Computed values

Ba2Ca2As2O (I4/mmm, tetragonal) by LDA → electron effective mass m* 0.16 mₑ
C8H6N2O2Se4 (P-1, triclinic) by BEEF-vdW (remark: doubtful) → electron effective mass m* 1.01 mₑ
ZrO2 (Pca2_1, orthorhombic) by HSE06 (remark: doubtful) → electron effective mass m* 2.10 mₑ
tetragonal BiOBr (P4/nmm), -4.5% biaxial strain in the (001) plane by rev-vdW-DF2 → electron effective mass m* 0.35 mₑ
In6AsN5 (P31m) by HSE06 → electron effective mass m* 0.05 mₑ
C5H4O3 (P21/c), at 6 GPa by r2SCAN+D3(BJ) → electron effective mass m* 2.24 mₑ
cinnabar (HgS) (P3221) by HSE06+D3 → electron effective mass m* 0.54 mₑ [experiment: HgS (zinc blende, F-43m): electron mass 0.05 m_e]
GaScAl2N4 (I-4m2, tetragonal) by PBEsol → electron effective mass m* 0.31 mₑ
AgGaSe2 (Ibam, orthorhombic) by r2SCAN → electron effective mass m* 0.42 mₑ
Bi2InS4Cl (C2/m, monoclinic) by r2SCAN → electron effective mass m* 0.30 mₑ
PbZnTe2 (I-42d, tetragonal) by PBEsol → electron effective mass m* 0.42 mₑ
PbCd3S3Se (R3m, rhombohedral) by PBEsol+D3(BJ) → electron effective mass m* 0.25 mₑ
Ca3TeO6 (R-3, rhombohedral) by TASK → electron effective mass m* 0.77 mₑ
C2H9N4O4As (Cc, monoclinic), constrained to the C2H9N4O4P lattice by r2SCAN+D3(BJ) (remark: doubtful) → electron effective mass m* 3.50 mₑ
LaSH (P-6m2, hexagonal) by WC → electron effective mass m* 0.37 mₑ
SiN2 (Pa-3, cubic), ε_biax = +1.2% in the (001) plane by PBEsol → electron effective mass m* 0.62 mₑ